Simulation summary

formula & symmetry & case & functional & result \\
\hline
titanium nitride & No. 225 & close-packed ledge of type B (triangular microfacet) on the (111) surface, N-terminated,, unreconstructed, one layer high, from the vicinal (331) surface with terraces 6.0 Å wide, lowest-energy edge termination in PBEsol at midway chemical potentials, whose least coordinated atom is N with 3 neighbours, with 0.67 fewer N atoms per period than the crystal and its terraces would have, for the N atom with 3 neighbours within 2.53 Å & GGA-PBEsol & atomic shift from the bulk-truncated position perpendicular to the vicinal plane (positive toward the vacuum) -0.11 angstrom; average bond length change relative to bulk -8.3 % \\
molybdenum disilicide & - & [1-11]-oriented step edge on the (110) face, C11b structure, unreconstructed, one layer high, from the vicinal (2 1 -1) surface with terraces 5.9 Å wide, third lowest-energy edge termination in PBEsol at midway chemical potentials, whose least coordinated atom is Mo with 5 neighbours, with 1 fewer Si atom per period than the crystal and its terraces would have, for the Si atom with 7 neighbours within 3.13 Å & GGA-PBEsol & atomic shift from the bulk-truncated position perpendicular to the vicinal plane (positive toward the vacuum) -0.06 angstrom; average bond length change relative to bulk -0.8 % \\
nickel monoaluminide & No. 221 & [001]-oriented step edge on the (110) face, unreconstructed, one layer high, from the vicinal (320) surface with terraces 10.1 Å wide, lowest-energy edge termination in PBEsol at midway chemical potentials, whose least coordinated atom is Al with 8 neighbours, with 0.5 more Al atoms per period than the crystal and its terraces would have, for the Al atom with 10 neighbours within 2.98 Å & GGA-PBEsol & atomic shift from the bulk-truncated position perpendicular to the vicinal plane (positive toward the vacuum) 0.05 angstrom; average bond length change relative to bulk 0.6 % \\
ruthenium aluminide & No. 221 & [001]-oriented step edge on the (110) face, unreconstructed, one layer high, from the vicinal (210) surface with terraces 6.3 Å wide, second lowest-energy edge termination in PBEsol at midway chemical potentials, whose least coordinated atom is Ru with 8 neighbours, with 0.5 fewer Al atoms per period than the crystal and its terraces would have, for the Al atom with 10 neighbours within 3.09 Å & GGA-PBEsol & atomic shift from the bulk-truncated position perpendicular to the vicinal plane (positive toward the vacuum) -0.05 angstrom; average bond length change relative to bulk 0.4 % \\
scandium trialuminide & No. 221 & (111) slab, L12 structure, 16.5 Å slab, relaxed in the 1×1 cell, cut between atomic planes 2.36 Å apart, with Al and Sc outermost on both sides, for the Sc atom 0.16 Å below the outermost atom & r²SCAN & outward displacement from the ideal bulk position -0.05 angstrom; lateral displacement relative to the bulk-terminated position 0.00 angstrom; q_Bader 1.29 e; shortest Sc-Al interatomic distance 2.838 angstrom \\
nickel disilicide & - & open [11-2] step on the (111) surface, fluorite structure, unreconstructed, terrace ending in a whole Si-Ni-Si layer, one layer high, from the vicinal (132) surface with terraces 7.6 Å wide, lowest-energy edge termination in PBEsol at midway chemical potentials, whose least coordinated atom is Si with 5 neighbours, stoichiometric, for the Si atom with 8 neighbours within 2.80 Å & GGA-PBEsol & atomic shift from the bulk-truncated position perpendicular to the vicinal plane (positive toward the vacuum) 0.17 angstrom; average bond length change relative to bulk 1.4 % \\
ruthenium & No. 194 & [-12-10]-oriented step edge, as found on vicinal surfaces inclined toward (0001), on the (10-11) face, unreconstructed, terrace ending in a close pair of planes, one layer high, from the vicinal (30-34) surface with terraces 15.6 Å wide, second lowest-energy edge termination in PBEsol, whose least coordinated atom is Ru with 7 neighbours, mean over the Ru atoms with 8 neighbours within 3.15 Å & GGA-PBEsol & atomic shift from the bulk-truncated position perpendicular to the vicinal plane (positive toward the vacuum) -0.11 angstrom; average bond length change relative to bulk -1.6 %; occupied d-band center relative to the Fermi level -2.62 eV \\